Computed values

## Cs2HfCl2I4 (C2/m, No. 12)
r²SCAN results
remark: doubtful
mean electron effective mass: 1.62 electron masses

## NbMoN2 (Pmc21)
PBEsol results
formation energy: -0.93 eV per atom

## MgZn2Te3 (C2221, No. 20)
r²SCAN results
remark: without LO-TO splitting
highest zone-center phonon frequency: 268 cm⁻¹

## BaInP (P3m1, No. 156)
r²SCAN results
calculated band gap: 0.74 eV

## AuMg4 (I4/mmm, No. 139)
HISS results
volume: 20.5 Å³ per atom

## Mg2Cd3Se3Te2 (R3m, No. 160)
rev-vdW-DF2 results
volume: 30.6 Å³ per atom

## CuIn4AlSe8 (P-42m)
PET-OMAD-S (machine-learned potential) results
remark: without LO-TO splitting
highest zone-center phonon frequency: 357 cm⁻¹

## LiTiPdGa (F-43m, No. 216)
HSE06 results
calculated smallest direct gap: 1.672 eV
hole mass (harmonic mean over directions): 0.825 m_e

## B4P3N (Imm2, No. 44), under biaxial strain of +2% in the (010) plane
GW (G₀W₀@HSE06) results
calculated smallest direct gap: 1.496 eV

## Ba2In2O5 (Ima2, No. 46)
PBEsol results
remark: without LO-TO splitting
highest zone-center phonon frequency: 627 cm⁻¹

## Mg2Zn2S3Te (P3m1, No. 156), same cell size and shape as Cd2Zn2S3Te
r²SCAN results
mean distance to the nearest neighbour: 2.474 Å
mean distance from the Mg site to its 4 nearest neighbours: 2.571 Å

## AgNaCdSiS4 (I-4)
MACE-MPA-0 (machine-learned potential) results
shear modulus (Hill average): 13.82 GPa
Young's modulus (Hill average): 37.60 GPa
elastic constant C11: 56.63 GPa
elastic constant C12: 39.77 GPa
elastic constant C13: 36.76 GPa
elastic constant C33: 64.95 GPa

## CsRb2Na3As2 (R-3m)
HSE06 results
remark: doubtful: the cell and its end members may not have kept one structure
energy of mixing from Cs3Na3As2 and Rb3Na3As2 in the R-3m structure: -10.11 meV/atom

## HfGeO4 (Cmmm, No. 65)
PBEsol results
mean electron effective mass: 0.34 electron masses

## hcp Cd (P63/mmc, No. 194)
LDA results
remark: doubtful: the k-mesh, or the interpolation on it, may be too coarse
density of states within about 0.2 eV of the Fermi level: 0.205 states/eV per atom
mean Fermi velocity: 14.40 10⁵ m/s

## Fe2Co3Sn (P-3m1)
optB88-vdW results
remark: doubtful: it includes the strain energy of another functional's geometry
formation energy: 0.03 eV per atom